r²SCAN+rVV10 gives single-layer α-In2Se3-structured Al2SSe2 with atomic planes Se/Al/S/Al/Se from the bottom up (homogeneous switching at fixed lattice constants, s = 0 with the fourfold metal on the lower side and the sixfold on the upper, s the path length over all atoms) (remark: not checked against measurements) a middle-anion height above the mean metal plane at s = 0.29 Å of 0.34 Å, a middle-anion height above the mean metal plane at s = 0.57 Å of 0.32 Å, a middle-anion height above the mean metal plane at s = 0.86 Å of 0.28 Å, a middle-anion height above the mean metal plane at s = 1.15 Å of 0.23 Å, a middle-anion height above the mean metal plane at s = 1.44 Å of 0.15 Å and a middle-anion height above the mean metal plane at s = 1.69 Å of 0.09 Å.